First-principles data

crystal & space group & system & method & result \\
\hline
magnesium vanadium oxide Mg$_3$VO$_4$ & #221 & vanadium-site molybdenum, substituted fraction x = 1/4 & HSE06 hybrid DFT & theoretical HOMO-LUMO energy gap ΔE$_{HL}$ 0.910 eV; total spin magnetic moment of the cell 1 μ_B; maximum local spin moment 2.610 μ_B \\
intermetallic IrRh(001) & #59 & 10.8 Å thick film & DFT-LDA & electronic density of states near the Fermi level (within about 0.2 eV) 1.234 states/eV per atom \\
intermetallic MgLaCu$_2$Ga$_2$(11$\bar{2}$0) & #164 & 8.5 Å thick film & r2SCAN meta-GGA & γ$_{surf}$ 1.20 J/m² \\
intermetallic Sc$_5$Fe$_2$Cu & #69 & - & DFT (PBEsol) & electronic density of states near the Fermi level (within about 0.4 eV) 1.116 states/eV per atom \\
In$_6$GaB$_3$P$_4$As$_6$ & #5 & - & MACE-MPA-0 (machine-learned potential) & speed of sound (longitudinal, polycrystalline) 4.532 km s⁻¹; transverse wave speed c$_T$ in a polycrystalline solid 2.269 km s⁻¹; θ$_D$ from elastic constants 267.9 K \\
barium holmium tantalum oxide Ba$_2$HoTaO$_6$ & #87 & - & DD-RSH-CAM & theoretical HOMO-LUMO energy gap ΔE$_{HL}$ 6.106 eV; maximum local spin moment 3.986 μ_B \\
In$_5$N$_2$PAs$_2$ & #44 & - & r2SCAN meta-GGA & unit-cell edge length a 3.952 Å; b 20.18 Å; c lattice constant 5.506 Å \\
LaSbP$_2$ & #8 & lanthanum-site barium, x_Ba = 25% & HSE06 hybrid DFT & theoretical HOMO-LUMO energy gap ΔE$_{HL}$ 0.000 eV \\